Computed values

Task: estimate the optB86b-vdW result for Sr2CdAs2 (Cmc21).
Answer: heat of formation -1.0 eV per atom

Q: What does HSE06 hybrid DFT give for Ba7SrGe8O24 (P1)?
A: The heat of formation is -2.4 eV per atom.

Task: estimate the r2SCAN meta-GGA result for Fe2RhPt4Cu (P4mm).
Answer: heat of formation -0.2 eV per atom

Task: estimate the r2SCAN meta-GGA result for RhAs (Pnma).
Answer: heat of formation -0.5 eV per atom

Task: estimate the r2SCAN meta-GGA result for K2Cu(C2H3O2N3)2·4H2O (P2_1/c).
Answer: heat of formation -0.8 eV per atom

Task: estimate the r2SCAN meta-GGA result for Tb5Zn4Tl (P4/mmm).
Answer: heat of formation -0.4 eV per atom

Task: estimate the r2SCAN meta-GGA result for V2Ru3Be (P-3m1).
Answer: heat of formation -0.5 eV per atom

Q: What does r2SCAN meta-GGA give for Sr2La8TiSi5O26 (P1)?
A: The heat of formation is -3.6 eV per atom.

Q: What does r2SCAN meta-GGA give for Ba2Fe2OS2F2 (I4/mmm)?
A: The heat of formation is -2.4 eV per atom.

Task: estimate the r2SCAN meta-GGA result for Na4Sn3S8 (C2/c).
Answer: heat of formation -0.9 eV per atom

Task: estimate the vdW-DF3-opt2 result for 1T-TiTe2 (P-3m1).
Answer: heat of formation -0.7 eV per atom
When TiTe2 (P-3m1) is measured, the formation enthalpy is -50.9 kcal/mol.

Q: What does r2SCAN+rVV10 give for In2GeSe (R-3m)?
A: The heat of formation is -0.2 eV per atom.